First-principles data

Q: What does rev-vdW-DF2 with spin-orbit coupling give for a vdW heterojunction of 1L PtS$_2$ on 1L GaS with antiparallel AbbA-BaC stacking order (sites lettered from the bottom, anions in capitals, strained to a common lattice) (remark: not checked against measurements)?
A: The VBM relative to the vacuum level above (at 0.27 of the way from Γ to K) is -6.204 eV, the fraction of the VBM state localized on layer 1 from the bottom is 42 %, the fraction of the VBM state localized on layer 2 from the bottom is 58 %, the CBM with respect to the top-surface vacuum level (at 0.46 of the distance from Γ to M) is -4.805 eV, the wavefunction weight on layer 1 from the bottom at the conduction band edge E$_c$ is 3 % and the wavefunction weight on layer 2 from the bottom at the conduction band edge E$_c$ is 97 %.

Q: What does ωB97X-D3(BJ) give for gaseous IrF2Cl2⁺ (singlet, cation of: dichlorodifluoroiridium) (remark: a ground state's spin is unsure)?
A: The Hirshfeld charge q(Ir) is 0.80 e, the per-atom F Hirshfeld charge is -0.06 e and the per-atom Cl Hirshfeld charge is 0.16 e.

Q: What does DD-PBE0 on HSE06 geometries give for $\mathrm{Sn_{Si}}$-$\mathrm{C_{i}}$ in Si (charge +1, spin 1/2, about Cs symmetry, nucleus: Si with 4 Si at 2.33 to 2.36 Å, 3.2 Å from the atom with the most spin, mean of 2 alike) (remark: sensitive to the k-mesh; rough, as it's sensitive to the k-mesh; the isotropic part lacks core polarization)?
A: The isotropic hyperfine constant a(²⁹Si) is -25.6 MHz and the A$_{dip}$(²⁹Si) (A∥ = A$_{iso}$ + 2A_dip) is -5.19 MHz.

Task: estimate the r2SCAN meta-GGA result for an In atom (bonded to 6 O; 3.43 Å from the defect) at an O vacancy (charge 0; the missing O was bonded to 2 In and 1 Zn; nearest metals In at 1.7 Å, In at 1.9 Å, Zn at 2.1 Å, In at 3.4 Å and In at 3.5 Å) in amorphous In-Ga-Zn oxide (In:Ga:Zn = 10:1:1) (remark: such values missed their lab check, which had only other elements; a learned potential made the glass; it may ionize in a larger cell).
Answer: ¹¹⁵In quadrupolar coupling constant C_Q -272 MHz and quadrupolar asymmetry 0.51

Q: What does rev-vdW-DF2 give for Al$_3$Ta(110), Al-terminated: cyclo[CCCHCHCH]* → CCHCHCHC*?
A: The C···C distance in the TS, breaking bond is 2.07 angstrom, the absolute value of the transition-state imaginary frequency, frozen slab is 355 cm-1, the transition-state net Bader charge of the adsorbate is -3.07 e and the ZPE correction to the forward barrier is -0.05 eV.

Task: estimate the ωB97M-V//r2SCAN+rVV10 result for HCl on the GaN(10$\bar{1}$0) surface, terminated by F on the outermost Ga and H on the outermost N, one per atom (coverage 1.01 per nm², intact) (remark: not checked against measurements; at best metastable, as a reacted form is lower in r2SCAN+rVV10).
Answer: ΔE$_{ads}$ (negative means binding) -0.48 eV

Task: estimate the RPBE at r2SCAN's lattice result for P on Si's site next to a vacancy of C in 3C-SiC (space group F-43m) (3C polytype, charge +2, C3v symmetry).
Answer: average distance between the defect P atom and 3 neighboring C atoms 1.830 angstrom

Q: What does transition-state theory on optB88-vdW//r2SCAN+rVV10 give for the reaction Ru(chd)(CO)2* + H2 → RuH(CO)2(chd·H)* (and then RuC8H10O2 leaves to the gas) on amorphous Si3N4 with 4.3 NH2 and 4.3 NH per nm², carrying the product of Ru(chd)(CO)3 → Ru(chd)(CO)2* + CO (1.16 nm² cell, gas at 10 Pa) (remark: not checked against measurements; its edge-sharing tetrahedra may be unusually reactive; one patch of a glass that a learned potential made; the slab has a lower form)?
A: The common logarithm of the forward reaction rate coefficient (per second, from the adsorbed state) at 250 °C is 3.6.

Q: What does RPBE//rev-vdW-DF2 give for CH2CHCHCHCCH adsorbed on Al-terminated θ-CuAl2(001) (remark: the same calculation in rev-vdW-DF2 missed its lab check)?
A: The binding energy to the surface (negative if bound) is -1.89 eV and the energy of formation from CH$_4$(g) and H$_2$(g) is 7.82 eV.

Task: estimate the scalar-relativistic r2SCAN result for a single gas-phase pair of neutral Br and La atoms (lowest electronic state found, spin-unrestricted).
Answer: ⟨S²⟩ value at R = 2.2 Å 2.00 and ⟨S²⟩ value at R = 2.4 Å 2.00

Task: estimate the ωB97M-V//ωB97X-D3(BJ) result for the gas-phase dissociative ionization e⁻ + TiMeCl → TiMe + Cl⁺ + 2 e⁻ (remark: not checked against measurements).
Answer: thermodynamic energy threshold E$_{thr}$ at 0 K 17.96 eV

Q: What does ωB97X-D3(BJ) give for gaseous PdH⁻ (singlet, anion of: palladium monohydride)?
A: The Hirshfeld charge q(Pd) is -0.60 e and the Hirshfeld charge q(H) is -0.40 e.